First-principles data

PET-MAD-S 1.6 (machine-learned potential) run on IrGe4 (Ccce) (remark: doubtful: it relaxed to a cell whose proportions differ from the given one's by over 8%) finished: V/N = 17 Å³ per atom
DFT-PBEsol run on wurtz-stannite Cu2CdSiS4, iron-on-silicon substitution, 1-in-4 replacement finished: net spin magnetisation per cell = 4 Bohr magnetons, maximum site-projected spin moment = 3.009 Bohr magnetons
r2SCAN+SOC run on PtPd3Al3Ge (R3, rhombohedral), indium-on-palladium substitution, 1-in-12 replacement finished: N(E) within ~0.4 eV of EF = 0.293 states/eV per atom
PBEsol+DMFT run on YMn2Al5 (I4/mmm, tetragonal), neutral vacant aluminum site (13-fold site), 32 atoms per supercell finished: largest paramagnetic-state d-shell local moment at long times = 3.143 Bohr magnetons, maximum short-time (τ = 0) d-shell moment = 3.374 Bohr magnetons
DFT-r2SCAN run on NiAu3As8 (R-3, rhombohedral), neutral vacant arsenic site (next to 1 As, 2 Au and 1 Ni), 24 atoms per supercell finished: mean radial displacement of the defect's first coordination shell (positive outward) = -0.032 Å, largest atomic shift in the host crystal = 0.280 Å
DFT-r2SCAN run on (100) Ca6Mg5Al surface (Immm, orthorhombic), 8.2 Å thick finished: mean NN distance = 3.282 Å, slab thickness d between the centres of the outermost atoms = 5.677 Å, shortest interatomic contact = 3.169 Å
vdW-DF3-opt2 run on Sc3Ru2Ni (P4/mmm), (110) surface, 4.5 Å film finished: N(E) within ~0.2 eV of EF = 0.768 states/eV per atom
DFT-PBEsol run on In6Al5GeP10Sb2 (P3m1, trigonal), intermediate pair finished: N(E) within ~0.4 eV of EF = 0.140 states/eV per atom